{"compound": "MnFe3NiAl3", "space_group": "R-3m, rhombohedral", "method": "r²SCAN", "formation energy [eV per atom]": -0.23}
{"compound": "W2Sb4O13", "space_group": "P1", "method": "r2SCANh", "formation energy [eV per atom]": -1.72}
{"compound": "Cu7NiO8", "space_group": "P4/mmm, tetragonal", "method": "r2SCAN+U", "formation energy [eV per atom]": -0.76}
{"compound": "LiCr4Rh(CO)20(C2HNF2)3(CN)F2", "space_group": "P1, triclinic", "method": "r2SCAN+rVV10", "formation energy [eV per atom]": -0.72}